formula & space group & method & electronic density of states near the Fermi level (within about 0.2 eV) [states/eV per atom] \\
\hline
tetragonal SrHgN & P4$_{2}$/mmc & DFT (PBEsol) & 0.326 \\